DFT results

hexagonal Sn4Zn2Li3 (P6_3/mmc) by HSE06 + spin-orbit coupling => thermopower S (undoped, a direction, 300 K) 7 μV/K, thermopower S (undoped, a direction, 600 K) 16 μV/K, thermopower S (undoped, a direction, 900 K) 25 μV/K, intrinsic Seebeck coefficient along the c axis at 600 K 3 μV/K, intrinsic Seebeck coefficient along the c axis at 900 K 10 μV/K
As8Te9 (R-3m) by r²SCAN + spin-orbit coupling (remark: The undoped crystal's own electrons and holes change the coefficient by 10 μV/K or more up to 10¹⁹ per cm³ at 300 K, up to 10²⁰ at 600 K and up to 10²⁰ at 900 K, and the second set's often at heavier doping and lower temperature too. Those values, of which some even have their sign reversed, hang on the overlap, and on giving electrons and holes the same relaxation time. r2SCAN can close a real gap. HSE06 gives these bands no gap) => thermopower S (undoped, a direction, 600 K) -24 μV/K, thermopower S (undoped, a direction, 900 K) -38 μV/K, intrinsic Seebeck coefficient along the c axis at 300 K -1 μV/K
Nb2PdS6 (C2/m) by HSE06 + spin-orbit coupling => intrinsic Seebeck coefficient at 600 K -4 μV/K
trigonal MgBi2Ba3O9 (P-3m1) by HSE06 + spin-orbit coupling => intrinsic Seebeck coefficient at 600 K -500 μV/K, intrinsic Seebeck coefficient at 900 K -326 μV/K
rhombohedral Bi3SbTe6 (R-3m) by HSE06 + spin-orbit coupling => thermopower S (undoped, a direction, 900 K) -12 μV/K
HgAu2F8 (P4/mcc) by r²SCAN + spin-orbit coupling => intrinsic Seebeck coefficient at 900 K -828 μV/K
Sr2Sb2O2Te3 (C2/m) by r²SCAN + spin-orbit coupling (remark: The undoped crystal's own electrons and holes change the coefficient by 10 μV/K or more up to 10¹⁹ per cm³ at 600 K and up to 10¹⁹ at 900 K, and the second set's often at heavier doping and lower temperature too. Those values hang on the gap, and on giving electrons and holes the same relaxation time. r2SCAN usually makes a gap too narrow. HSE06 gives these bands a gap of 0.53 eV) => Seebeck coeff. (intrinsic, 2nd most conductive direction, 900 K) 37 μV/K
hexagonal Ti4AlN3 (P6_3/mmc) by r²SCAN + spin-orbit coupling (remark: The undoped crystal's own electrons and holes change the coefficient by 10 μV/K or more up to 10²¹ per cm³ at 300 K, up to 10²¹ at 600 K and up to 10²¹ at 900 K, and the second set's often at heavier doping and lower temperature too. Those values, of which some even have their sign reversed, hang on the overlap, and on giving electrons and holes the same relaxation time. r2SCAN can close a real gap. HSE06 gives these bands no gap) => intrinsic Seebeck coefficient along the c axis at 300 K 6 μV/K, intrinsic Seebeck coefficient along the c axis at 600 K -1 μV/K, intrinsic Seebeck coefficient along the c axis at 900 K -9 μV/K
Li2Sb (P-62c) by HSE06 + spin-orbit coupling => intrinsic Seebeck coefficient at 300 K 2 μV/K
orthorhombic Ga5Ca3 (Cmcm) by HSE06 + spin-orbit coupling => intrinsic Seebeck coefficient along the c axis at 300 K 12 μV/K
ZnAl2B28 (P1) by r²SCAN + spin-orbit coupling (remark: The undoped crystal's own electrons and holes change the coefficient by 10 μV/K or more up to 10¹⁹ per cm³ at 900 K, and the second set's often at heavier doping and lower temperature too. Those values hang on the gap, and on giving electrons and holes the same relaxation time. r2SCAN usually makes a gap too narrow. HSE06 gives these bands a gap of 1.27 eV) => intrinsic Seebeck coefficient at 900 K -32 μV/K
CaCuN (P42/mmc) by HSE06 + spin-orbit coupling => thermopower S (undoped, a direction, 900 K) -434 μV/K, intrinsic Seebeck coefficient along the c axis at 900 K -764 μV/K